Computed values

According to r2SCAN+rVV10, PuSe2Cl4 (space group P-1) has an absolute value of the spin moment μS at the Pu site (SOC included) of 4.00 Bohr magnetons and a net spin magnetisation including spin-orbit coupling of 4.37 μB per formula unit.